DFT results

| Crystal | Space group | Theory | N(E_F) [per eV per atom] |
|---|---|---|---|
| Sc2CBi | P63/mmc | DFT-r2SCAN | 0.28 |
| YSc2Cu4Si4 | Immm | DFT-r2SCAN | 0.21 |
| Zr4Se5S | C2/m | DFT-r2SCAN | 0.24 |
| La2Al7 | P-3m1 | DFT-r2SCAN | 0.34 |